Computed values

compound	symmetry	case	functional	surface energy γ [J m-2]
Al<sub>2</sub>Ge<sub>2</sub>O<sub>7</sub>	C2/c, monoclinic	(111) slab	r²SCAN	1.45